DFT results

MoF4 surface species on a Mo5Si3(110) slab with silicon termination | detailed balance with unit sticking on RPBE//rev-vdW-DF2 (remark: the same calculation in rev-vdW-DF2 missed its lab check on binding energies) | base-10 logarithm of the desorption rate constant in s⁻¹ at 200 °C: 6.9 | base-10 logarithm of the desorption rate constant in s⁻¹ at 300 °C: 9.0 | base-10 logarithm of the desorption rate constant in s⁻¹ at 400 °C: 10.4
pristine anatase TiO2(101), etch step Br2(g) → Br (on 1 O) + Br (on 1 Ti) (Br2 breaking its Br-Br bond), 1.16 nm² surface cell | r²SCAN+rVV10 (remark: so low a frequency is only rough) | lower bound on the imaginary frequency of the transition state: 79 cm⁻¹